Computed values

Compound; Symmetry; Method; net magnetization [μB per atom]
Ta2Ni3S8; Pbam; DFT (r2SCAN); 0.0